Computed values

* ordered Ge0.5Si0.5O2 (Cmmm): PBE0@PBE calculated minimum direct band gap 5.811 eV
* ordered SnSe0.5Te0.5, 2D sheet: HSE03 calculated minimum direct band gap 0.636 eV
* wurtzite-derived ZnSiN2: HSE06@PBE calculated band-gap energy 4.96 eV
* CaTiN2 (P-6m2): DFT (PBE) density ρ 3.472 g/cm³, average nearest-neighbor distance 2.188 Å, cell parameter a 3.791 Å, c 4.457 Å, ⟨dNN⟩ (Ca site, 5-fold coordination) 2.204 Å
* Ca2ZrSnO6 (P4/mmm): MACE-MPA-0 (machine-learned potential) (remark: without LO-TO splitting) highest Γ-point phonon frequency 790 cm-1
* double perovskite Cs2AgInF6 (Fm-3m): DFT (PBEsol) calculated band-gap energy 1.93 eV
* MnTe (P6_3/mmc): DFT (PBE) N(EF) 1.029 states/eV per atom, avg. Fermi velocity vF 2.808 10⁵ m/s, DOS spin polarization near EF -33.11 %, maximum atom-resolved spin moment 2.051 μB [observed: MnTe (NiAs type, P63/mmc): ordered moment 5 μB (for Mn)]
* Sn2Zn3O5 (Imm2): DFT (PBE) density ρ 5.672 g/cm³, average nearest-neighbor distance 2.023 Å, cell parameter a 3.381 Å, cell length b 17.79 Å, c 5.000 Å, ⟨dNN⟩ (Sn site, 4-fold coordination) 2.398 Å